First-principles data

Formula & Space group & Theory & Result \\
\hline
GaN$_{2}$Cl$_{3}$ & P6$_{3}$mc & r2SCAN+D4 & total magnetic moment per atom 0.0 μB per atom \\
La$_{2}$HfO$_{5}$ & Cmcm & DFT (PBE) & theoretical minimum direct band gap 3.20 eV \\
AgPbF$_{8}$ & P2/m & r2SCAN meta-GGA & ρ 5.43 g/cm^3; energy relative to the most stable decomposition products 53 meV/atom; cohesive energy E$_{c}$ 2.72 eV/atom \\
Ni8Pd4Te5 & I4/m & r2SCAN meta-GGA & K$_{0}$ 133 GPa \\